Computed values

BaCaTi2O6 (space group P4/mmm), P4/mmm order with 33% unlike pairs by PBE0 (remark: doubtful: it includes the strain energy of another functional's geometry) → ΔE vs. Fm$\bar{3}$m order -18.77 meV per atom
LiSr2ReO6 (space group P4/mmm), P4/mmm order with 67% unlike pairs by DFT-LDA (remark: doubtful: it includes the strain energy of another functional's geometry) → ΔE vs. Fm$\bar{3}$m order 198.2 meV per atom
LiPdGa$_2$ (space group P4/mmm, tetragonal), ordered P4/mmm structure with 33% unlike-atom pairs by AM05 (remark: doubtful: it includes the strain energy of another functional's geometry) → ΔE vs. Fm$\bar{3}$m order 64.32 meV per atom
Cs$_2$ScAgCl$_6$ (space group P4/mmm, tetragonal), ordered P4/mmm structure with 67% unlike-atom pairs by DFT (PBEsol) → ΔE vs. Fm$\bar{3}$m order 18.73 meV per atom
Sr$_2$ZrTiO$_6$ (space group P4/mmm, tetragonal), ordered P4/mmm structure with 33% unlike-atom pairs by rigid-ion Morse (force field) → ΔE vs. Fm$\bar{3}$m order 22.34 meV per atom
K$_2$NaScF$_6$ (space group P4/mmm, tetragonal), ordered P4/mmm structure with 33% unlike-atom pairs by r2SCAN meta-GGA (remark: doubtful: it includes the strain energy of another functional's geometry) → ΔE vs. Fm$\bar{3}$m order 95.85 meV per atom
Ni$_2$AuSn (space group P4/mmm, tetragonal) by DFT (PBE) (remark: doubtful) → ΔE vs. Fm$\bar{3}$m order 16.06 meV per atom
Pb₂HfNbO₆ (space group P4/mmm), P4/mmm order with 33% unlike pairs by revTPSS (remark: doubtful: it includes the strain energy of another functional's geometry) → ΔE vs. Fm$\bar{3}$m order -11.38 meV per atom
Pd2LiBi (space group P4/mmm), P4/mmm order with 67% unlike pairs by DFT (PBE) (remark: doubtful: it includes the strain energy of another functional's geometry) → ΔE vs. Fm$\bar{3}$m order 38.37 meV per atom
WMoO6 (space group P4/mmm), P4/mmm order with 67% unlike pairs by DFT (PBEsol) → ΔE vs. Fm$\bar{3}$m order -0.250 meV per atom
Ca$_6$SnGeO$_2$ (space group P4/mmm, tetragonal), ordered P4/mmm structure with 67% unlike-atom pairs by DFT (PBEsol) → ΔE vs. Fm$\bar{3}$m order -1.951 meV per atom
BaSrZr$_2$O$_6$ (space group P4/mmm, tetragonal), ordered P4/mmm structure with 33% unlike-atom pairs by PET-MAD-S 1.6 (machine-learned potential) → ΔE vs. Fm$\bar{3}$m order -4.056 meV per atom